Computed values

When a Ga atom (neighbours O at 1.81, 1.85, 1.86 and 1.87 Å; nearest metal Zn at 2.99 Å; 2.36 Å from the defect) at interstitial H (charge +1; as a hydroxyl; nearest metals Ga at 2.4 Å, Zn at 2.4 Å, In at 3.1 Å, Ga at 3.3 Å and Ga at 3.3 Å) in InGaZnO₄ (amorphous, low density, 5.24 g/cm³) is calculated with HSE06 ΔSCF on r2SCAN geometries (remark: not checked against measurements; a learned potential made the glass; without the cell's charged background, about 0.2 eV higher per unit of positive charge), the core-level Ga 2p binding-energy shift (relative to its element's mean in the defect-free film) is -0.03 eV.